[r2SCAN+rVV10] NbBrCl4 (P-1, triclinic), (1-11) slab: surface energy = 0.13 J/m²
[r2SCAN meta-GGA] Cu16HgZn7Ge8S32 (P-42m, tetragonal), (112) slab (remark: may be polar): surface energy = 0.64 J/m²